* diamond-structure Si, at 10 GPa: SCC-DFTB (tight binding) enthalpy relative to the Pm-3m structure -157.5 meV/atom
* SrSnO₃ (Cmcm, #63), at 7.5 GPa: DFT-PBE enthalpy relative to the Pm-3m structure -46.28 meV/atom
* PbSnO₃ (P4mm, #99), at 4 GPa: PET-OMat-S (machine-learned potential) enthalpy relative to the Pm-3m structure -16.14 meV/atom